Calculated properties

crystal	symmetry	theory	result
Mn3Fe2Co2	Fmmm	WC	magnetization M 2.3 μB/atom
Cd1 F6 Si1	R-3, No. 148	GGA-PBEsol	GH 21.79 GPa; VRH-averaged elastic modulus E 50.84 GPa; single-crystal elastic constant C11 50.64 GPa; single-crystal elastic constant C12 -3.10 GPa; single-crystal elastic constant C13 20.89 GPa